Compound & Case & Method & Remark & Result \\
\hline
carbon at the coincidence-lattice interface between Mo(110) and the Si-terminated (111) face of cubic 3C-SiC & lowest-energy interstitial site, 1 solute per 0.84 nm², 6:5 surface-cell coincidence, twist 19.5°, SiC strain 2.3% and 0.2% & DFT-r2SCAN & not checked against measurements; an idealized interface, with no sites tried inside the SiC & segregation energy from an interstitial site in bulk Mo (negative if bound) -1.55 eV \\
Q³ α-cristobalite SiO$_{2}$(101) surface (4.9 SiOH nm⁻²) & band of the antisymmetric C-H stretch of CH3 bonded to C (2 modes per cell) at the reacting site after the step O-H* + Si(nPr)(OMe)3 → O-Si(nPr)(OMe)2* + MeOH, 1.6 nm² surface cell & DFT-PBEsol & not checked against measurements; the product may have lower forms & infrared intensity (per cell, field normal to the surface) 18 km/mol \\
bare Cu(111) & surface Cu atom (bonded to 9 Cu, and to Al of the adsorbate; level with the adsorbate-free surface's top heavy atom) beside reacted AlH3(NMe3) (split into C3H11AlN (on Cu) and H (on Cu)), coverage 1.14 per nm² & r2SCAN+rVV10 & other products may be lower & shortest bond length Cu-Cu 2.48 Å; longest bond length Cu-Cu 2.59 Å; bond length Cu-Al (to the adsorbate) 2.53 Å \\
interstitial H in amorphous In-Ga-Zn-O with an In:Ga:Zn atomic ratio of 1:1:4 & N = 156 atoms, sample 4 & HSE06 (relaxed in HSE06) & a learned potential made the glass; the activation energy is too high, to judge by measurements & long-range migration barrier from the deepest site (charge +1) 1.17 eV \\
bare ruthenium(0001) & NH3 adsorbed on a full inhibitor layer of aniline (bound by aniline → C6H6N* + ½ H2; 1.9 per nm²), surface cell area 1.57 nm² & rev-vdW-DF2//r2SCAN+rVV10 & r2SCAN+rVV10 missed its lab check on layers' densities and losses & molecular adsorption energy (negative if bound) -0.86 eV \\
Ni(iPr-dad)2 adsorbed on Al/Ni-terminated NiAl(110) & iPr-dad: 1,4-diisopropyl-1,4-diazabutadiene & rev-vdW-DF2 & - & zero-point energy change on adsorption 0 eV; net Bader charge on the adsorbate 0.05 e; work function change on adsorption (one adsorbate per 1.64 nm²) -1.10 eV; highest harmonic wavenumber of the adsorbate 3081 cm-1 \\
bare Cu(111) versus amorphous HfO2 with 6.7 OH per nm² & initial uptake of methoxo(methyl)bis(methylcyclopentadienyl)hafnium after the inhibitor pyridine (100 Pa; a full layer wherever it stays), precursor at 10 Pa & transition-state theory on r2SCAN+rVV10 (no better than guessing on published processes) & this method missed its lab check on sticking probabilities; first steps on ideal surfaces, not a film's selectivity; one patch of a glass that a learned potential made; the limits are for a further step that takes 1 s or no time; this approach missed its lab check on selectivity; uptake on Cu(111) may be too low; uptake on HfO2 may be too low & lower limit of log10 of the uptake rate on Cu(111) over that on HfO2 (150 °C) -69.2; lower limit of log10 of the uptake rate on Cu(111) over that on HfO2 (350 °C) -2.9; upper limit of log10 of the uptake rate on Cu(111) over that on HfO2 (150 °C) -67.9; upper limit of log10 of the uptake rate on Cu(111) over that on HfO2 (350 °C) 1.4 \\
reaction cyclo[CCCHCHCH]* → CCHCHCHC* on Al-terminated γ-TiAl(110) & - & optB88-vdW//rev-vdW-DF2 & not checked against measurements & reaction energy (each species adsorbed separately) -0.52 eV \\
MoCl$_{4}$ + SiH$_{3}$ → MoCl$_{3}$ + SiH$_{3}$Cl reaction with all species adsorbed on Si-terminated Mo$_{3}$Si(110) & - & rev-vdW-DF2 & this method puts whole depositions too far uphill & reaction energy (each species adsorbed separately) -0.54 eV \\
CHNH* dissociation to CNH* + H* on the CoAl(110) surface exposing both Al and Co & - & r2SCAN+rVV10//rev-vdW-DF2 & not checked against measurements; the slab's lower magnetic state isn't used & reaction energy (each species adsorbed separately) -0.09 eV \\
Bi(OH)⁻ + OH dissociation channel of gas-phase Bi(OH)$_{2}$⁻ & - & ωB97M-V//ωB97X-D3(BJ) & not checked against measurements & dissociation energy at 0 K 2.90 eV \\
interstitial O in amorphous In-Ga-Zn-O with an In:Ga:Zn atomic ratio of 2:1:3 & E$_{F}$ − E$_{CBM}$ = 0, Δμ = 0 with respect to ½O$_{2}$ & DFT-r2SCAN & a learned potential made the glass; not checked against measurements, and a related check on crystals missed & standard deviation over sites of the formation energy (charge 0) 0.24 eV; standard deviation over sites of the formation energy (charge -2) 0.44 eV \\